{"compound": "sphalerite-structure GaN:(Zn,Sn) with 16.7 at.% Zn and 16.7 at.% Sn relative to all cations", "system": "0 GPa, Ga32Zn8Sn8N48 quasirandom supercell, single configuration", "method": "r2SCAN", "remark": "not checked against measurements", "lattice constant a [angstrom]": 4.588}
{"compound": "(Na, Ga) co-doped layered hexagonal ZnO with 8.33% Na and 8.33% Ga on the cation sites, layers held flat", "system": "0 GPa, Zn40Na4Ga4O48 quasirandom supercell, single configuration", "method": "r2SCAN+rVV10", "remark": "not checked against measurements", "lattice constant a [angstrom]": 3.443, "lattice constant c [angstrom]": 4.404}
{"compound": "(Zn, Ti) co-doped layered hexagonal GaN with 16.7% Zn and 16.7% Ti on the cation sites, layers held flat", "system": "epitaxial constraint: wurtzite-phase (0001), biaxial strain -2%, single quasirandom configuration, Ga32Zn8Ti8N48", "method": "r2SCAN+rVV10", "remark": "not checked against measurements", "lattice constant a [angstrom]": 3.145, "lattice constant c [angstrom]": 5.192}
{"compound": "zinc blende Al0.67Sc0.33N with Zn on 4.17% of the cation sites and Hf on 4.17% of the cation sites", "system": "stress-free, one quasi-random Al28Sc16Hf2Zn2N48 cell", "method": "r2SCAN", "remark": "not checked against measurements", "lattice constant a [angstrom]": 4.570}
{"compound": "wurtzite ZnO doped with 25% Ca on the cation sites", "system": "(0001) film, biaxial strain ε = -2%, one quasi-random cation arrangement in a Zn36Ca12O48 cell", "method": "LDA", "remark": "not checked against measurements", "lattice constant a [angstrom]": 3.257, "lattice constant c [angstrom]": 5.310}
{"compound": "layered hexagonal (held flat) ZnS", "system": "stress-free", "method": "PBEsol", "lattice constant a [angstrom]": 3.945, "lattice constant c [angstrom]": 5.685}
{"compound": "rock salt Al0.75Sc0.25N with As on 2.08% of the anion sites", "system": "0 GPa, Al36Sc12N47As quasirandom supercell, single configuration", "method": "r2SCAN", "remark": "not checked against measurements", "lattice constant a [angstrom]": 4.208}
{"compound": "halite-type Zn0.67Mg0.33O with strontium replacing 4.17% of the host cations", "system": "0 GPa, Zn30Mg16Sr2O48 quasirandom supercell, single configuration", "method": "r2SCAN", "remark": "not checked against measurements", "lattice constant a [angstrom]": 4.292}
{"compound": "oxygen-substituted layered hexagonal Al0.75Sc0.25N, held flat, with O on 6.25% of anion sites and charge-compensating vacancies on 2.08% of cation sites", "system": "epitaxial constraint: wurtzite-phase (0001), biaxial strain -3%, single quasirandom configuration, Al35Sc12N45O3", "method": "r2SCAN+rVV10", "remark": "not checked against measurements", "lattice constant a [angstrom]": 3.125, "lattice constant c [angstrom]": 4.664}
{"compound": "(Mg, Si) co-doped layered hexagonal GaN with 8.33% Mg and 8.33% Si on the cation sites, layers held flat", "system": "epitaxial constraint: wurtzite-phase (0001), biaxial strain -2%, single quasirandom configuration, Ga40Mg4Si4N48", "method": "LDA", "remark": "not checked against measurements", "lattice constant a [angstrom]": 3.084, "lattice constant c [angstrom]": 5.226}
{"compound": "(Ga, Y) co-doped layered hexagonal AlN with 4.17% Ga and 4.17% Y on the cation sites, layers held flat", "system": "0 GPa, Al44Ga2Y2N48 quasirandom supercell, single configuration", "method": "LDA", "remark": "not checked against measurements", "lattice constant a [angstrom]": 3.308, "lattice constant c [angstrom]": 4.168}
{"compound": "layered hexagonal (held flat) AlN with In on 8.33% of the cation sites and La on 8.33% of the cation sites", "system": "stress-free, one quasi-random Al40In4La4N48 cell", "method": "PBEsol", "remark": "not checked against measurements", "lattice constant a [angstrom]": 3.407, "lattice constant c [angstrom]": 4.407}
{"compound": "perovskite BaZrO3:Sc,F (1 Sc_Zr + 1 F_O per 8 f.u.)", "system": "lowest in energy of the configurations tested, no applied stress, space group Pm, referred to pseudocubic axes a ≤ b ≤ c", "method": "r2SCAN+rVV10", "remark": "not checked against measurements; its symmetry isn't settled", "a [angstrom]": 4.184, "lattice constant b [angstrom]": 4.188, "lattice parameter c [angstrom]": 4.199, "volume per formula unit [Å³]": 73.58, "average bond angle at anions shared by neighboring octahedra [degrees]": 175.6}
{"compound": "sphalerite-structure AlN:(Li,Hf) with 4.17 at.% Li and 8.33 at.% Hf relative to all cations", "system": "0 GPa, Al42Hf4Li2N48 quasirandom supercell, single configuration", "method": "r2SCAN+rVV10", "remark": "not checked against measurements", "lattice constant a [angstrom]": 4.423}
{"compound": "rock salt GaN with As on 2.08% of the anion sites", "system": "Ga48N47As periodic cell, no epitaxial constraint, relaxed lattice", "method": "PBEsol", "remark": "not checked against measurements", "lattice constant a [angstrom]": 4.250}
{"compound": "layered hexagonal (held flat) ZnS with Cd on 33.3% of the cation sites", "system": "stress-free, one quasi-random Zn32Cd16S48 cell", "method": "r2SCAN", "remark": "not checked against measurements", "lattice constant a [angstrom]": 4.083, "lattice constant c [angstrom]": 5.920}